Simulation summary

According to HSE06-D3(BJ)//r2SCAN+rVV10, the reaction O-H* + Al2Me6 → O-Al2Me5* + CH4 (first ligand exchange) on OH-terminated α-cristobalite SiO2(101) with 4.9 OH nm⁻² as single silanols (1.63 nm² cell) (remark: r2SCAN+rVV10 missed its lab check on barriers) has an activation barrier (from the adsorbed state) of 0.56 eV, a transition-state energy (relative to the separated reactants) of -0.19 eV, a reverse barrier (from the adsorbed products) of 2.48 eV and an overall barrier (largest rise from any state to a later one, desorption included) of 0.56 eV.